Formula & System & Theory & Remark & Result \\
\hline
the aqueous cleavage of the Si-N bond of SiF2-NH in the ring SiF2NH(SiH2NH) (a cluster model of silicon nitride) by HF & 3 further explicit waters, etchant at 1 mol/L, a second alternative to the lowest path found, associative path & r²SCAN-D4/SMD//B3LYP-D4 & this method missed its lab check; ωB97M-V's Si-N barriers are far below those from measured etch rates & Gibbs free energy of activation ΔG‡ at 25 °C for the greatest climb from the reactants or any previously reached minimum 53.6 kJ/mol \\
the aqueous cleavage of the Si-Ge bond of Si(OH)3-Ge(SiH3)3 (a cluster model of SiGe) by HF2⁻ & 3 further explicit waters, etchant at 1 mol/L, associative path & PBE0-D3(BJ)/SMD//B3LYP-D4 & this method missed its lab check; ωB97M-V's barriers for Ge and SiGe are far above those from measured etch rates & Gibbs free energy of activation ΔG‡ at 25 °C for the greatest climb from the reactants or any previously reached minimum 51.7 kJ/mol; log10 k (Eyring, per bond, k in s⁻¹, 25 °C, 1 M etchant) 3.7 \\
reaction in which HF cleaves the B–O bond of the borosilicate glass model fragment B(OH)2-OSi(OH)3 in an aqueous medium & without additional explicit water molecules, etchant 1 mol L⁻¹, associative route & ωB97M-V/SMD//B3LYP-D4 & this method missed its lab check & Gibbs free energy of activation ΔG‡ at 25 °C for the greatest climb from the reactants or any previously reached minimum 101.9 kJ/mol; log10 k (Eyring, per bond, k in s⁻¹, 25 °C, 1 M etchant) -5.1; per-bond log_10(k_TST/L mol⁻¹ s⁻¹) at 25 °C in the dilute limit -5.1 \\
H3O⁺-assisted cleavage of the Si–Ge bond by HF in water for the SiH3-GeH3 cluster model of SiGe & explicit solvation by 3 extra waters, 1 molar etchant in preassociated form, associative channel, distinct from the lowest channel identified & r²SCAN-D4/SMD//B3LYP-D4 & this method missed its lab check; ωB97M-V's barriers for Ge and SiGe are far above those from measured etch rates & Gibbs free energy of activation ΔG‡ at 25 °C for the greatest climb from the reactants or any previously reached minimum 128.4 kJ/mol \\
H3PO4 attack on a Si(OSiH3)(OH)2-OSiH3 cluster representing SiO2 with Si–O bond rupture in aqueous medium & 1 explicit waters beyond the reactants, c(etchant) = 1 mol/L, associative & r²SCAN-D4/SMD//B3LYP-D4 & this method missed its lab check & Gibbs free energy of activation ΔG‡ at 25 °C for the greatest climb from the reactants or any previously reached minimum 70.8 kJ/mol; log10 k (Eyring, per bond, k in s⁻¹, 25 °C, 1 M etchant) 0.4 \\
the aqueous cleavage of the Si-O bond of Si(OH)2-O in the ring Si(OH)2O(SiH2O) (a cluster model of strained SiO2) by water (helped by NH3) & 3 further explicit waters, etchant at 1 mol/L, an alternative to the lowest path found, associative path & PBE0-D3(BJ)/SMD//B3LYP-D4 & this method missed its lab check & Gibbs free energy of activation ΔG‡ at 25 °C for the greatest climb from the reactants or any previously reached minimum 21.7 kJ/mol \\
aqueous cleavage of the Si-O bond of Si(OH)3-OC2H5 (a cluster model of deposited SiO2) by HF with H3O⁺ & 1 M pre-complexed etchant, +3 explicit H2O, associative route & ωB97M-V/C-PCM//B3LYP-D4 & this method missed its lab check & Gibbs free energy of activation ΔG‡ at 25 °C for the greatest climb from the reactants or any previously reached minimum 65.2 kJ/mol; common logarithm of the transition-state theory (TST) rate per bond per second with 1 molar pre-associated etchant at 25 °C 1.4 \\
Si–Ge bond cleavage in SiH2(GeH3)-GeH3 (a cluster model of SiGe) by OH⁻ in aqueous solution & microsolvated by 6 extra waters, 1 mol/L etchant, direct reaction without forming an adduct, not the most favorable path found & LC-ωPBE-D3(BJ)/SMD//B3LYP-D4 & this method missed its lab check; ωB97M-V's barriers for Ge and SiGe are far above those from measured etch rates & Gibbs free energy of activation ΔG‡ at 25 °C for the greatest climb from the reactants or any previously reached minimum 63.3 kJ/mol \\
the aqueous cleavage of the Si-O bond of SiF3-OSi(OH)3 (a cluster model of SiO2) by HF2⁻ & 6 further explicit waters, etchant at 1 mol/L, associative path & r²SCAN-D4/SMD//B3LYP-D4 & this method missed its lab check & Gibbs free energy barrier at 25 °C (largest rise from the reactants or any preceding minimum, including off-path minima) 29.8 kJ/mol; log10 k (Eyring, per bond, k in s⁻¹, 25 °C, 1 M etchant) 7.6 \\
Si–N bond rupture upon H3PO4 attack on the silicon nitride model compound Si(NH2)3-NH2 in aqueous media & microsolvated by 4 extra waters, 1 mol/L etchant, associative route, not the most favorable path found & r²SCAN-D4/SMD//B3LYP-D4 & this method missed its lab check; rough, as a constrained structure stands in for a saddle; ωB97M-V's Si-N barriers are far below those from measured etch rates & Gibbs free energy of activation ΔG‡ at 25 °C for the greatest climb from the reactants or any previously reached minimum 50.5 kJ/mol \\
Si(OSiH3)2F-OSiH3 + H2O Si-O bond-cleavage step in water with CH3COOH help, on a cluster model of SiO2 & microsolvated by 3 extra waters, 1 mol/L etchant, associative route, not the most favorable path found & ωB97M-V/C-PCM//B3LYP-D4 & this method missed its lab check & Gibbs free energy of activation ΔG‡ at 25 °C for the greatest climb from the reactants or any previously reached minimum 70.8 kJ/mol \\
Si–O bond scission of Si(CH3)2–O by aqueous H3PO4 in cyclic Si(CH3)2O(SiH2O) (cluster model for a low-dielectric-constant organosilicate) & microsolvated by 3 extra waters, 1 mol/L etchant, associative route, not the most favorable path found & ωB97M-V/C-PCM//B3LYP-D4 & this method missed its lab check & Gibbs free energy of activation ΔG‡ at 25 °C for the greatest climb from the reactants or any previously reached minimum 69.2 kJ/mol \\
aqueous cleavage of the Si-H bond of SiH3-H by F⁻ with NH4⁺ & 1 M pre-complexed etchant, +3 explicit H2O, associative route & ωB97M-V/C-PCM//B3LYP-D4 & this method missed its lab check & Gibbs free energy of activation ΔG‡ at 25 °C for the greatest climb from the reactants or any previously reached minimum 84.7 kJ/mol; common logarithm of the transition-state theory (TST) rate per bond per second with 1 molar pre-associated etchant at 25 °C -2.0 \\
Si–N bond rupture upon HF attack on the silicon nitride model compound SiF3-NHSiH3 in aqueous media & with 4 extra explicit water molecules and 1 M etchant, via an associative route & ωB97M-V/SMD//B3LYP-D4 & this method missed its lab check; ωB97M-V's Si-N barriers are far below those from measured etch rates & Gibbs free energy of activation ΔG‡ at 25 °C for the greatest climb from the reactants or any previously reached minimum 45.9 kJ/mol; log10 k (Eyring, per bond, k in s⁻¹, 25 °C, 1 M etchant) 4.7 \\
the aqueous oxidation of the Si-Ge bond of SiH2(GeH3)-GeH3 (a cluster model of SiGe) by H2O2 & 4 further explicit waters, etchant at 1 mol/L, one-step oxidation & ωB97M-V/SMD//B3LYP-D4 & this method missed its lab check; ωB97M-V's barriers for Ge and SiGe are far above those from measured etch rates & Gibbs free energy of activation ΔG‡ at 25 °C for the greatest climb from the reactants or any previously reached minimum 129.0 kJ/mol; log10 k (Eyring, per bond, k in s⁻¹, 25 °C, 1 M etchant) -9.8; per-bond log_10(k_TST/L mol⁻¹ s⁻¹) at 25 °C in the dilute limit -9.8 \\
aqueous oxidation of the Ge-Ge bond of Ge(OGeH3)3-GeH3 (a cluster model of germanium under its native oxide) by HO2⁻ & 3 additional explicit water molecules, 1 M etchant, stepwise oxidation & ωB97M-V/C-PCM//B3LYP-D4 & this method missed its lab check; probably too high, as this functional overestimates saddles with a long O-O bond; ωB97M-V's barriers for Ge and SiGe are far above those from measured etch rates & Gibbs free energy of activation ΔG‡ at 25 °C for the greatest climb from the reactants or any previously reached minimum 71.8 kJ/mol; log10 k (Eyring, per bond, k in s⁻¹, 25 °C, 1 M etchant) 0.2 \\